First-principles data

CoNiW2P4 (P-3m1, No. 164), (11-20) surface plane, film thickness 8.2 Å by r2SCAN -> density of states within about 0.2 eV of the Fermi level 0.532 states/eV per atom
CaRhPtGa2 (P4/nmm, No. 129), (100) surface plane, film thickness 8.5 Å by HSE06 -> density of states within about 0.2 eV of the Fermi level 0.271 states/eV per atom
Ir2ZnGa (P4/mmm, No. 123), (110) surface plane, film thickness 10.6 Å by r2SCAN (remark: doubtful) -> density of states within about 0.2 eV of the Fermi level 0.439 states/eV per atom
ScIr2Ga4 (R-3m, No. 166) by r2SCAN -> density of states within about 0.2 eV of the Fermi level 0.419 states/eV per atom
Hf2CN (P4/nmm, No. 129) by r²SCAN+SOC -> density of states within about 0.2 eV of the Fermi level 0.178 states/eV per atom
Ti3Ta (Imm2, No. 44), (100) surface plane, film thickness 5.6 Å by SOGGA -> density of states within about 0.2 eV of the Fermi level 1.720 states/eV per atom
Zr2ZnN (Cmcm, No. 63), (001) surface plane, film thickness 4.4 Å by r2SCAN -> density of states within about 0.2 eV of the Fermi level 0.622 states/eV per atom
MgAu5Cu4 (P4/mmm, No. 123), (101) surface plane, film thickness 12.4 Å by HSE06 -> density of states within about 0.2 eV of the Fermi level 0.271 states/eV per atom
NiAgZn4, (100)-oriented film, t_film ≈ 13 Å, surface ∥ parent {001}_tet by optPBE-vdW -> density of states within about 0.2 eV of the Fermi level 0.321 states/eV per atom
NiAuSnBi (P3m1), (11-20) surface, 8.4 Å film by HISS -> density of states within about 0.2 eV of the Fermi level 0.445 states/eV per atom
Zr4Mn (I4/m, No. 87) by HSE06 -> density of states within about 0.2 eV of the Fermi level 0.733 states/eV per atom
HfPtGe (P-62m, No. 189), (10-10) surface plane, film thickness 11.6 Å by r²SCAN+SOC -> density of states within about 0.2 eV of the Fermi level 0.605 states/eV per atom
In3GaP2Sb2 (R3m, No. 160) by LDA -> density of states within about 0.2 eV of the Fermi level 0.041 states/eV per atom
Pd3Cu2In (Cmmm, No. 65), (010) surface plane, film thickness 6.2 Å by HSE06 -> density of states within about 0.2 eV of the Fermi level 0.211 states/eV per atom
Ca2AlSi, (010)-oriented film, approximately 11 Å thick, indexed in the ordered unit cell, with Li on the outermost Ca sites by PBEsol -> density of states within about 0.2 eV of the Fermi level 0.535 states/eV per atom
Sc2RuZn4 (P4/nmm, No. 129), (100) surface plane, film thickness 10.0 Å by HISS -> density of states within about 0.2 eV of the Fermi level 0.203 states/eV per atom
HfNb2Sn (P21/m), (010) surface, 7.2 Å film by SCAN+rVV10 -> density of states within about 0.2 eV of the Fermi level 1.149 states/eV per atom
Ti3MoCo2Si3 (Amm2), (010) surface, 5.4 Å film by r²SCAN+rVV10 -> density of states within about 0.2 eV of the Fermi level 0.634 states/eV per atom, spin polarisation near the Fermi level 16.30 %, largest spin moment on one atom 1.573 μB
Sc4InAl (P-6m2) by PBEsol -> density of states within about 0.2 eV of the Fermi level 1.365 states/eV per atom, shear modulus (Hill average) 44.97 GPa, Young's modulus (Hill average) 112.1 GPa, elastic constant C11 138.0 GPa, elastic constant C12 63.91 GPa, elastic constant C13 30.25 GPa
NbW3Mo (Fmm2, No. 42), (010) surface plane, film thickness 9.0 Å by OFR2 -> density of states within about 0.2 eV of the Fermi level 0.800 states/eV per atom
La2ScGe2, (100)-oriented film, approximately 8 Å thick, indexed in the ordered unit cell, with Y on the outermost La sites by MS0 -> density of states within about 0.2 eV of the Fermi level 1.096 states/eV per atom
HfTa4Ir5 (P4/mmm, No. 123), (110) surface plane, film thickness 4.1 Å by HSE06 -> density of states within about 0.2 eV of the Fermi level 0.690 states/eV per atom
Ta2VC2, (11-20)-oriented film, approximately 9 Å thick, indexed in the ordered unit cell, with Hf on the outermost Ta sites by r2SCAN -> density of states within about 0.2 eV of the Fermi level 0.389 states/eV per atom
YGa3Al2 (P-3m1, No. 164), (10-10) surface plane, film thickness 7.8 Å by PBEsol -> density of states within about 0.2 eV of the Fermi level 0.389 states/eV per atom